Simulation summary

compound, space group, system, method, result
rhombohedral InScO₃, "R3c, No. 161", -, GGA-PBEsol, electron band mass 0.39 m_e
BiSbSTe₂, -, atomically thin sheet, vdW-DF2, IP 5.38 eV